Calculated properties

SnGeSiO6 (Cc)
functional: SevenNet-0 (machine-learned potential)
ΔEf: -2.0 eV atom⁻¹